Calculated properties

Ta at the Σ7(111) twist GB in fcc Cu, most stable site, one solute atom per 1.16 nm² by r²SCAN -> minimum Ta-Cu distance from the solute 2.43 Å, net Bader charge of the Ta solute 1.23 e, Ta solute Voronoi volume 13.2 Å^3